| crystal | system | functional | remark | result |
|---|---|---|---|---|
| the gas-phase reaction InMe2(dmp) + HF → InMeF(dmp) + CH4 | dmp: 3-dimethylaminopropyl | ωB97M(2)//PBE0-D3(BJ) | not checked against measurements | reaction enthalpy ΔH<sub>r</sub> at T = 298 K -129.2 kJ/mol |
| gas-phase reaction Al(C2H5)2(acac) → Al(C2H5)(acac) + C2H5 | acac: acetylacetonate | optB88-vdW//PBE0-D3(BJ) | not checked against measurements | reaction enthalpy Δ<sub>r</sub>H at T = 298 K 297.1 kJ/mol |
| gas-phase reaction Hf(NEtMe)4 → HfH(NEtMe)3 + MeN=CHMe | - | ωB97M(2)//PBE0-D3(BJ) | not checked against measurements | reaction enthalpy ΔH<sub>r</sub> at T = 298 K 169.1 kJ/mol |
| gas-phase reaction SiHMe(OEt)2 + H2O → SiH(OH)(OEt)2 + CH4 | - | ωB97M(2)//PBE0-D3(BJ) | - | reaction enthalpy ΔH<sub>r</sub> at T = 298 K -111.8 kJ/mol |
| gas-phase reaction Si(OMe)4 + NH3 → Si(NH2)(OMe)3 + MeOH | - | ωB97M(2)//PBE0-D3(BJ) | not checked against measurements | reaction enthalpy ΔH<sub>r</sub> at T = 298 K 49.6 kJ/mol |
| gas-phase reaction AlHMe2 + HF → AlHMeF + CH4 | - | PBE0-D3(BJ) | - | reaction enthalpy ΔH<sub>r</sub> at T = 298 K -184.3 kJ/mol; entropy change of the reaction at 298 K and 1 bar -7 J/(mol K) |
| gas-phase reaction Ba(OiPr)2 → BaH(OiPr) + Me2CO | - | CCSD(T)//PBE0-D3(BJ) | not checked against measurements | reaction enthalpy ΔH<sub>r</sub> at T = 298 K 219.5 kJ/mol |
| gas-phase reaction Ir(EtCp)(CO)2 → Ir(CO)2 + EtCp | - | r2SCAN+rVV10//PBE0-D3(BJ) | not checked against measurements; spin-orbit coupling is treated only roughly | reaction enthalpy Δ<sub>r</sub>H at T = 298 K 387.1 kJ/mol |